Calculated properties

the Lu vacancy on Al-terminated C15 Al2Lu(111), ideal cut, lowest-energy termination; PBEsol (remark: not checked against measurements); E_f^eff at 300 °C (relative to stoichiometric bulk): 2.59 eV
the Si adatom on Si/Zr-terminated CrB-type ZrSi(001), ideal cut; RPBE (remark: not checked against measurements; this ideal face wouldn't be stable in equilibrium); E_f^eff at 300 °C (relative to stoichiometric bulk): -0.60 eV
silicon vacancy on the silicon-terminated (111) face of OsSi in the CsCl structure, ideal cut, lowest-energy termination; PBEsol (remark: not checked against measurements; this ideal face wouldn't be stable in equilibrium); E_f^eff at 300 °C (relative to stoichiometric bulk): 1.88 eV
Ru₂Al₃ (I4/mmm), V_Ru–V_Al complex; r²SCAN (remark: this method missed its lab check on diffusion in compounds; uses lower magnetic states in which it wasn't relaxed); effective energy of formation of the defect at 300 °C, stoichiometric crystal: 3.63 eV
Mo vacancy on Al-terminated A15 Mo3Al(111), ideal cut, lowest-energy termination; RPBE (remark: not checked against measurements; its lowest form is Al vacancy plus 2 × Al on Mo's site plus Mo on Al's site; uses lower magnetic states in which it wasn't relaxed; this ideal face wouldn't be stable in equilibrium); E_f^eff at 300 °C (relative to stoichiometric bulk): -0.48 eV
ScAl (Pm-3m), interstitial Sc; RPBE (remark: not checked against measurements; its lowest form is Sc on Al's site plus Al interstitial); effective energy of formation of the defect at 300 °C, stoichiometric crystal: 3.37 eV; complex binding energy (Sc on Al's site and Al interstitial, > 0 is attractive): 0.25 eV
Au adatom on Al-terminated fluorite AuAl2(111), ideal cut, lowest-energy termination; RPBE (remark: not checked against measurements; this ideal face wouldn't be stable in equilibrium); E_f^eff at 300 °C (relative to stoichiometric bulk): 0.15 eV
Al atom adsorbed on the mixed Al–Ni termination of CsCl-type NiAl(211), ideal cut; PBEsol (remark: not checked against measurements); E_f^eff at 300 °C (relative to stoichiometric bulk): 0.22 eV
rhodium aluminide (RhAl) (Pm-3m), Rh self-interstitial (Rhᵢ); r²SCAN (remark: not checked against measurements); effective energy of formation of the defect at 300 °C, stoichiometric crystal: 7.44 eV
Si vacancy on the Si-terminated B20-RhSi(110) surface, ideal cut, lowest-energy termination; r²SCAN (remark: not checked against measurements); E_f^eff at 300 °C (relative to stoichiometric bulk): 0.65 eV
Hf adatom on the Al termination of DO22 Al₃Hf(101), ideal cut, lowest-energy termination; PBEsol (remark: not checked against measurements; its lowest form is Hf on Al's site plus Al adatom); E_f^eff at 300 °C (relative to stoichiometric bulk): 1.52 eV
NiSi (Pnma), interstitial Ni; RPBE (remark: not checked against measurements); effective energy of formation of the defect at 300 °C, stoichiometric crystal: 1.22 eV